First-principles data

Formula	System	Functional	Remark	C_Q (e²qQ/h) of ⁶⁷Zn [MHz]
a-InGaZnO$_{4}$ model prepared by cooling at 3 K/ps	Zn atom (bonded to 4 O at 1.95 to 2.08 Å), defect-free, quenched sample 8	LAK on r²SCAN geometries	such values missed their lab check; a learned potential made the glass	-16.0